First-principles data

* CH2CHCHC adsorbed on Al-terminated θ-CuAl2(001): rev-vdW-DF2 (remark: this method missed its lab check) E_form using CH4 gas and H2 gas as references 3.95 eV
* adsorbed cyclo[CH(SiCl)CHCHCHCH] on the Si-terminated CoSi2(111) surface: rev-vdW-DF2 (remark: this method missed its lab check) formation energy w.r.t. HCl(g) + SiH4(g) + CH4(g) + H2(g) 3.92 eV
* cyclo[CCCHCHCH] adsorbed on Al/Sc-terminated Al3Sc(111) precovered with 13.8 Al per nm², 1.16 nm² cell: r2SCAN+rVV10//rev-vdW-DF2 (remark: the same calculation in rev-vdW-DF2 missed its lab check on clean surfaces; the surface itself rearranges; an adsorbed state may be short-lived) E_form using CH4 gas and H2 gas as references 6.51 eV, shift in adsorption energy vs. the clean surface (positive if weaker) 0.51 eV
* cyclo-CCCHCHCH_ads at the Al/Ir-terminated IrAl(110) surface: rev-vdW-DF2 (remark: this method missed its lab check) E_form using CH4 gas and H2 gas as references 6.01 eV